Task: estimate the HSE06+D3 result for monoclinic HfZrS4 (hafnium zirconium sulfide) (space group P2/m).
Answer: calculated E_gap 1.80 eV

Task: estimate the PBEsol result for MoNiSi2 (space group Cm).
Answer: bulk modulus B_0 206 GPa

Q: What does RS-DDH give for monoclinic Mg3RbKGeP4 (space group P2) (uniaxially strained by -2.4% along [001])?
A: The calculated E_gap is 1.81 eV.

Q: What does PBEsol give for tetragonal SrCsH2F (space group P4/mmm)?
A: The heat of formation is -1.41 eV/atom.